{"compound": "tetragonal Th₂Pd₂In", "space_group": "No. 127", "system": "neutral indium monovacancy, 30-atom host supercell, chemical potentials taken from the elemental phases", "method": "DFT-PBEsol", "energy of formation [eV]": 2.54}
{"compound": "trigonal Nb₂VS₆", "space_group": "No. 162", "method": "LDA+SOC", "net magnetic moment μ [Bohr magnetons per atom]": 0.12}
{"compound": "orthorhombic SrIr₂B₂", "space_group": "No. 70", "system": "neutral strontium monovacancy, 30 atoms/cell", "method": "DFT-PBEsol", "DOS near EF (about ±0.4 eV) [states/eV per atom]": 0.209}
{"compound": "rhombohedral LiCuNb₂Se₆", "space_group": "No. 146", "method": "DFT (LDA)", "remark": "doubtful: it includes the strain energy of another functional's geometry", "enthalpy of mixing ΔH_mix from the R-3 end members CuNbSe₃ and LiNbSe₃ [meV/atom]": 7.374}
{"compound": "HfGe", "space_group": "Fm-3m", "system": "(001) surface, 5.4 Å film", "method": "optB88-vdW", "work function [eV]": 4.68}
{"compound": "rhombohedral Sc₂GeTe", "space_group": "No. 160", "system": "antimony-on-tellurium substitution, substitution level 1/7", "method": "r2SCAN+SOC", "remark": "doubtful: it includes the strain energy of another functional's geometry", "substitution energy [eV]": 1.09}
{"compound": "CaY2ZrO6", "space_group": "R3", "system": "Cd substituting for Y (site 2 of 2), 1 in 8", "method": "r2SCAN+rVV10", "net magnetic moment of the simulation cell (spin only) [Bohr magnetons]": 1, "maximum local spin moment [Bohr magnetons]": 0.195}
{"compound": "ScCo2In", "space_group": "P4/mmm", "system": "neutral In vacancy, 32-atom cell, from the pure elements", "method": "PET-OMAD-S (machine-learned potential)", "energy of formation [eV]": 3.20}
{"compound": "Co3Si", "space_group": "Pmmn", "method": "DFT-r2SCAN", "cell volume per atom [Å3/atom]": 10.6}
{"compound": "orthorhombic In₃P₂Sb", "space_group": "No. 36", "method": "DFT-PBEsol", "lowest zone-centre optic mode frequency (negative when imaginary) [cm⁻¹]": 29.27}
{"compound": "tetragonal ScZr₉In₂", "space_group": "No. 123", "system": "cadmium-on-indium substitution, substitution level 1/8", "method": "HSEsol", "DOS near EF (about ±0.4 eV) [states/eV per atom]": 0.837}
{"compound": "monoclinic Zn₆S₄SeTe", "space_group": "No. 8", "system": "neutral zinc monovacancy (site 5 of 6), 36-atom host supercell, chemical potentials taken from the elemental phases", "method": "r2SCAN+SOC", "remark": "doubtful: it includes the strain energy of another functional's geometry", "energy of formation [eV]": 3.62}